DFT results

HISS gives a magnesium atom occupying a silicon lattice site (MgSi) in zinc blende SiC (μ_tot(q = -1) = 1 μB, μ_tot(q = -2) = 0 μB) (remark: such barriers missed their lab check, and real ones can be far lower) an electron capture barrier Eb (classical, CCD, initial charge state q = -1) of 0.20 eV, a Marcus electron-capture barrier, q = -1 of 0.24 eV and a Marcus barrier for valence-band hole capture by the -2 charge state of 0.54 eV.